- tetragonal Ag₂CdMg (space group P4/mmm, no. 123): LDA density of states within about 0.4 eV of the Fermi level 0.262 states/eV per atom